DFT results

Formula  System  Method  Remark  Lower bound on the uptake rate on Cu(111) relative to that on HfO2 at 150 °C, as log10  Lower bound on the uptake rate on Cu(111) relative to that on HfO2 at 250 °C, as log10  Lower bound on the uptake rate on Cu(111) relative to that on HfO2 at 350 °C, as log10  log10(uptake rate on Cu(111) / uptake rate on HfO2) at 150 °C, upper limit  log10(uptake rate on Cu(111) / uptake rate on HfO2) at 250 °C, upper limit  log10(uptake rate on Cu(111) / uptake rate on HfO2) at 350 °C, upper limit
clean Cu(111) vs. amorphous HfO2 with 6.7 OH/nm²  initial uptake of trichloro(cyclopentadienyl)hafnium after the inhibitor bis(dimethylamino)dimethylsilane (100 Pa; a layer with a one-molecule gap in each cell wherever it stays), 10 Pa precursor partial pressure  transition-state theory on optB88-vdW//r2SCAN+rVV10 (no better than guessing on published processes)  r2SCAN+rVV10 missed its lab check on sticking probabilities; first steps on ideal surfaces, not a film's selectivity; one patch of a glass that a learned potential made; the limits are for a further step that takes 1 s or no time; this approach missed its lab check on selectivity; uptake on HfO2 may be too high  -8.9  -10.6  -11.5  0.0  -0.3  -0.6